First-principles data

compound & space group & theory & result \\
\hline
GaNOZn & Pmc2_1 & DFT (r2SCAN) & electron DOS effective mass 0.17 m_e; conduction-band effective DOS at 300 K 1.8e+18 per cm³; energy distance from the lowest conduction band to the next 2.69 eV; mh* 1.0 m_e; hole DOS effective mass 3.2 m_e; 300 K effective density of valence-band states NV 1.4e+20 per cm³ \\
As2KSe4 & P-1 & r2SCAN+rVV10 & electron DOS effective mass 1.1 m_e; conduction-band effective DOS at 300 K 2.9e+19 per cm³; energy distance from the lowest conduction band to the next 0.28 eV; mh* 0.97 m_e; hole DOS effective mass 1.7 m_e; 300 K effective density of valence-band states NV 5.4e+19 per cm³ \\
SrPbSiS4 & P21/m & r2SCAN+rVV10 & electron DOS effective mass 1.9 m_e; conduction-band effective DOS at 300 K 6.8e+19 per cm³; energy distance from the lowest conduction band to the next 0.06 eV; mh* 1.5 m_e; hole DOS effective mass 2.1 m_e; 300 K effective density of valence-band states NV 7.6e+19 per cm³ \\
Br6HgNpRb2 & R-3 & r2SCAN+rVV10 & electron DOS effective mass 12 m_e; conduction-band effective DOS at 300 K 1e+21 per cm³; energy of the next same-spin conduction band above the lowest conduction band 0.00 eV; mh* 2.2 m_e; hole DOS effective mass 2.1 m_e; 300 K effective density of valence-band states NV 7.6e+19 per cm³ \\
BFH4NO4P & P2_13 & DFT (r2SCAN) & electron DOS effective mass 0.57 m_e; conduction-band effective DOS at 300 K 1.1e+19 per cm³; energy distance from the lowest conduction band to the next 2.10 eV; mh* 24 m_e; hole DOS effective mass 29 m_e; 300 K effective density of valence-band states NV 3.8e+21 per cm³ \\
Cl8O2Se2Sn & C2/c & r2SCAN+rVV10 & electron DOS effective mass 1.2 m_e; conduction-band effective DOS at 300 K 3.2e+19 per cm³; energy distance from the lowest conduction band to the next 0.13 eV; mh* 4.7 m_e; hole DOS effective mass 6.1 m_e; 300 K effective density of valence-band states NV 3.7e+20 per cm³ \\
Br6KMgTb & P-31c & r2SCAN+rVV10 & electron DOS effective mass 2.3 m_e; conduction-band effective DOS at 300 K 8.9e+19 per cm³; energy distance from the lowest conduction band to the next 0.00 eV; mh* 4.4 m_e; hole DOS effective mass 10 m_e; 300 K effective density of valence-band states NV 7.9e+20 per cm³ \\
ClHPu & R-3m & r2SCAN+rVV10 & electron DOS effective mass 27 m_e; conduction-band effective DOS at 300 K 3.4e+21 per cm³; energy of the next same-spin conduction band above the lowest conduction band 0.09 eV; mh* 3.2 m_e; hole DOS effective mass 7.1 m_e; 300 K effective density of valence-band states NV 4.7e+20 per cm³ \\
RbAuCl2 & P63/mmc & r2SCAN+rVV10 & electron DOS effective mass 0.79 m_e; conduction-band effective DOS at 300 K 1.7e+19 per cm³; energy distance from the lowest conduction band to the next 0.64 eV; mh* 3.3 m_e; hole DOS effective mass 9.2 m_e; 300 K effective density of valence-band states NV 7e+20 per cm³ \\
B14CaFe & Imma & DFT (r2SCAN) & electron DOS effective mass 0.85 m_e; conduction-band effective DOS at 300 K 2e+19 per cm³; energy of the next same-spin conduction band above the lowest conduction band 0.00 eV; mh* 6.1 m_e; hole DOS effective mass 8.4 m_e; 300 K effective density of valence-band states NV 6.1e+20 per cm³ \\
kieserite-type MgSeO4·H2O & C2/c & DFT (r2SCAN) & electron DOS effective mass 0.55 m_e; conduction-band effective DOS at 300 K 1e+19 per cm³; energy distance from the lowest conduction band to the next 1.15 eV; mh* 4.2 m_e; hole DOS effective mass 3.7 m_e; 300 K effective density of valence-band states NV 1.8e+20 per cm³ \\
C15H12N6OPbS2 & P-1 & r2SCAN+rVV10 & electron DOS effective mass 4.5 m_e; conduction-band effective DOS at 300 K 2.4e+20 per cm³; energy distance from the lowest conduction band to the next 0.12 eV; mh* 12 m_e; hole DOS effective mass 9.9 m_e; 300 K effective density of valence-band states NV 7.8e+20 per cm³ \\
F6Na2Rh & P4_2/mnm & DFT (r2SCAN) & electron DOS effective mass 27 m_e; conduction-band effective DOS at 300 K 3.5e+21 per cm³; energy of the next same-spin conduction band above the lowest conduction band 0.00 eV; hole DOS effective mass 25 m_e; 300 K effective density of valence-band states NV 3.1e+21 per cm³; VB1–VB2 splitting in the spin channel of the VBM 0.00 eV \\
SrZnF4 & I41/a & DFT (r2SCAN) & electron DOS effective mass 0.56 m_e; conduction-band effective DOS at 300 K 1.1e+19 per cm³; energy distance from the lowest conduction band to the next 3.15 eV; mh* 11 m_e; hole DOS effective mass 9.3 m_e; 300 K effective density of valence-band states NV 7.2e+20 per cm³ \\
RbTlI2 & P4/mmm & r2SCAN+rVV10 & electron DOS effective mass 0.25 m_e; conduction-band effective DOS at 300 K 3.2e+18 per cm³; energy distance from the lowest conduction band to the next 0.75 eV; mh* 0.96 m_e; hole DOS effective mass 2.6 m_e; 300 K effective density of valence-band states NV 1.1e+20 per cm³ \\
Cs2SrU2O7 & I4/mmm & r2SCAN+U & electron DOS effective mass 11 m_e; conduction-band effective DOS at 300 K 8.7e+20 per cm³; energy of the next same-spin conduction band above the lowest conduction band 0.00 eV; hole DOS effective mass 40 m_e; 300 K effective density of valence-band states NV 6.3e+21 per cm³; VB1–VB2 splitting in the spin channel of the VBM 0.00 eV \\
GdI6Tl3 & C2 & r2SCAN+rVV10 & electron DOS effective mass 27 m_e; conduction-band effective DOS at 300 K 3.5e+21 per cm³; energy of the next same-spin conduction band above the lowest conduction band 0.03 eV; energy distance to the bottom of the conduction band of opposite spin 0.78 eV; mh* 0.68 m_e; hole DOS effective mass 0.47 m_e \\
Br6RbTi2 & C2/m & r2SCAN+U+rVV10 & electron DOS effective mass 3.1 m_e; conduction-band effective DOS at 300 K 1.3e+20 per cm³; energy of the next same-spin conduction band above the lowest conduction band 0.89 eV; energy distance to the bottom of the conduction band of opposite spin 1.69 eV; mh* 3.9 m_e; hole DOS effective mass 6.1 m_e \\
C4H14MoN2S4 & P-1 & r2SCAN+rVV10 & electron DOS effective mass 8.6 m_e; conduction-band effective DOS at 300 K 6.4e+20 per cm³; energy distance from the lowest conduction band to the next 0.00 eV; mh* 6.0 m_e; hole DOS effective mass 5.6 m_e; 300 K effective density of valence-band states NV 3.3e+20 per cm³ \\
orthorhombic BaCu2S2 & - & DFT (r2SCAN) & electron DOS effective mass 1.7 m_e; conduction-band effective DOS at 300 K 5.4e+19 per cm³; energy distance from the lowest conduction band to the next 0.00 eV; mh* 0.81 m_e; hole DOS effective mass 0.99 m_e; 300 K effective density of valence-band states NV 2.5e+19 per cm³ \\
Al7N8Y & Cm & DFT (r2SCAN) & electron DOS effective mass 0.30 m_e; conduction-band effective DOS at 300 K 4.1e+18 per cm³; energy distance from the lowest conduction band to the next 1.04 eV; mh* 6.3 m_e; hole DOS effective mass 8.6 m_e; 300 K effective density of valence-band states NV 6.4e+20 per cm³ \\
TiPN3 & C2/c & DFT (r2SCAN) & electron DOS effective mass 3.6 m_e; conduction-band effective DOS at 300 K 1.7e+20 per cm³; energy distance from the lowest conduction band to the next 0.00 eV; mh* 1.1 m_e; hole DOS effective mass 1.8 m_e; 300 K effective density of valence-band states NV 5.9e+19 per cm³ \\
Bi2CuInSe5 & Cmc2_1 & r2SCAN+rVV10 & electron DOS effective mass 0.20 m_e; conduction-band effective DOS at 300 K 2.3e+18 per cm³; energy distance from the lowest conduction band to the next 0.47 eV; mh* 0.68 m_e; hole DOS effective mass 1.7 m_e; 300 K effective density of valence-band states NV 5.8e+19 per cm³ \\
ordered Rb0.5K0.5CoBr4 & P1 & r2SCAN+U+rVV10 & electron DOS effective mass 11 m_e; conduction-band effective DOS at 300 K 8.6e+20 per cm³; energy of the next same-spin conduction band above the lowest conduction band 0.06 eV; mh* 11 m_e; hole DOS effective mass 8.7 m_e; 300 K effective density of valence-band states NV 6.5e+20 per cm³ \\